GdLu3S6 [R3]
functional: PBE
formation energy: -2.02 eV/atom

CrBa2S3 [P4/nmm, #129]
functional: r2SCAN
largest atomic moment: 3.30 μB
magnetisation: 0.28 T
size of the spin polarisation at Fermi level: 100 %
lead of parallel spins over the best other order: 0.0 meV per magnetic atom

TaBS4 [I41/amd, #141]
functional: rev-vdW-DF2
net magnetic moment: 0.00 μB/atom

HfCuKSe3 [Cmcm, #63]
functional: PBE
volume: 24.7 Å³/atom

Nb2Ba3O8 [C2/m, #12]
functional: r2SCAN
formation energy: -3.08 eV/atom

PbAu2Se2 [I41/amd]
functional: HSE06
theoretical least direct gap: 1.36 eV

TlKCl2 [R-3m, #166]
functional: r²SCAN+rVV10
formation energy: -1.73 eV/atom

RbPt4Sb2 [Cmmm]
functional: r²SCAN+rVV10
volume: 23.2 Å³/atom